Calculated properties

Si(111):H (1 H per top Si), etch step (*Si)SiH2F + H2O(g) → *SiH + SiH2F(OH)(g) (H2O breaking the last Si-Si back bond), computational cell spanning 1.15 nm² in the surface plane by HSE06-D3(BJ)//r²SCAN+rVV10 with a ωB97M-V cluster correction (remark: r2SCAN+rVV10 missed its lab check on barriers) -> activation energy from the adsorbed state 1.25 eV, ΔE$_{TS}$ vs. isolated reactants 1.07 eV, energy barrier for the back reaction from the adsorbed product complex 2.17 eV, overall activation energy (maximum energy rise from any state to any later state, desorption included) 1.25 eV
amorphous SiO2 with 4.1 OH per nm², reaction O-H* + B2H6 → O-BH2* + BH3* + H2 (with further changes of bonds), 1.45 nm² cell by r²SCAN+rVV10 (remark: this method missed its lab check on barriers; one patch of a glass that a learned potential made; other bonds change too; the slab has a lower form) -> activation barrier from the adsorbed state 0.89 eV, saddle-point energy relative to the isolated reactants 0.51 eV
otherwise H-passivated Si(110) surface, reaction Cl* + H* → HCl(g) (recombinative desorption) at two top atoms that surface each other across a trough (Si-Cl and Ge-H), cell cross-section 1.25 nm² parallel to the surface by RPBE//r²SCAN+rVV10 (remark: r2SCAN+rVV10 missed its lab check on barriers) -> reaction barrier 2.39 eV, reverse barrier height with respect to the products in their adsorbed state 0.07 eV, overall activation energy, largest rise from any state to a later one, with desorption included 2.39 eV